DFT results

| Formula | Space group | Method | Remark | Mean atomic volume [Å³/atom] |
|---|---|---|---|---|
| FeCo₂Al₄ | I4/mmm | r2SCAN | doubtful | 13 |